At the r2SCAN level, the Au impurity in the bcc-Mo Σ3(110) twist GB (solute at the Mo site with the most free volume, 1 atom per 0.84 nm²) (remark: this method missed its lab check) shows an E_seg relative to a substitutional site in bulk Mo (negative if bound) of -0.34 eV.